According to the Bethe-Salpeter equation (on r2SCAN's bands, from HSE06's gap), monoclinic SnGe₂O₆ (C2/c) (gap: HSE06) has an optical gap (first bright exciton, based on the HSE06 fundamental gap) of 4.00 eV.